Within HISS, the complex formed by a vacant hafnium site and hydrogen at an interstitial site in m-hafnium oxide (μ_tot(q = 0) = 1 μB, μ_tot(q = -1) = 0 μB) (remark: the host also self-traps holes; from an extrapolated curve; such barriers missed their lab check, and real ones can be far lower) is found to have a classical barrier for hole capture at charge state -1 (configuration-coordinate diagram) of 0.06 eV.
Within r²SCAN, C on Si's site next to a vacancy of O in alpha-quartz SiO2 in P3221 (net spin 0 μB at charge -2 and 1 μB at charge -3, in a metastable form at charge -2) (remark: it has rearranged away from the named sites; an unsure charge correction; one vibration describes it poorly; such barriers missed their lab check, and real ones can be far lower) is found to have a classical electron trapping barrier from configuration-coordinate potential energy curves, defect charge -2 before capture of 1.29 eV.
The complex formed by a sulfur atom occupying an oxygen lattice site and hydrogen at an interstitial site in beta-gallium oxide in C2/m, #12 (at the O site with 3 Ga neighbors (average distance 1.91 Å), spin moment 1 μB in the +2 charge state and 0 μB in the +1 charge state) was studied in r²SCAN (remark: one charge is never the lowest (negative U); the pair isn't bound at some charges; the host also self-traps holes; from an extrapolated curve; such barriers missed their lab check, and real ones can be far lower), where its classical barrier for hole capture at charge state +1 (configuration-coordinate diagram) equals 0.15 eV and its Marcus-theory energy barrier to hole capture, initial charge +1 equals 0.16 eV.
A vacant oxygen site in θ-alumina (on O bonded to 3 Al at 1.79 Å on average, magnetization 1 μB per cell at charge +1 and 0 μB per cell at charge 0, not the lowest-energy form at charge +1) was studied in r²SCAN (remark: one charge is never the lowest (negative U); such barriers missed their lab check, and real ones can be far lower), where its classical electron trapping barrier from configuration-coordinate potential energy curves, defect charge +1 before capture equals 0.76 eV, its nonradiative electron capture barrier in the Marcus approximation, charge state +1 before capture equals 0.76 eV and its Marcus-theory energy barrier to hole capture, initial charge 0 equals 0.03 eV.
Within HISS, the complex formed by a phosphorus atom occupying a carbon lattice site and a scandium atom occupying a silicon lattice site in 4H-silicon carbide (on the quasi-cubic site of C and the quasi-cubic site of Si, net spin 1 μB at charge +1 and 0 μB at charge 0) (remark: from an extrapolated curve; such barriers missed their lab check, and real ones can be far lower) is found to have a classical barrier for hole capture at charge state 0 (configuration-coordinate diagram) of 0.00 eV.
Within HISS, an iron atom occupying a zirconium lattice site in monoclinic zirconia in P2₁/c, #14 (μ_tot(q = -1) = 5 μB, μ_tot(q = -2) = 4 μB) (remark: the carrier changes its orbital on the way; the host also self-traps holes; such barriers missed their lab check, and real ones can be far lower) is found to have a classical barrier for hole capture at charge state -2 (configuration-coordinate diagram) of 1.92 eV and a Marcus-theory energy barrier to hole capture, initial charge -2 of 1.71 eV.
A vacancy of O next to a vacancy of Zr in HfZrO4 in Pc (on the O site with 1 Hf + 2 Zr neighbours at a mean 2.11 Å, net spin 1 μB at charge -1 and 0 μB at charge -2) was studied in DD-r2SCAN (remark: one charge is never the lowest (negative U); the carrier changes its orbital on the way; the host also self-traps holes; from an extrapolated curve; such barriers missed their lab check, and real ones can be far lower), where its classical barrier for hole capture at charge state -2 (configuration-coordinate diagram) equals 0.03 eV.